First-principles data

When an O atom (bonded to 1 In, 1 Ga and 2 Zn at 1.89 to 2.25 Å) in low-density amorphous structure of InGaZnO$_{4}$ at 4.75 grams per cubic centimetre (quenched, defect-free, sample ID 8) is calculated with r²SCAN with semicore states (remark: such values missed their lab check; a learned potential made the glass), the quadrupole coupling C_Q of ¹⁷O is 3.31 MHz.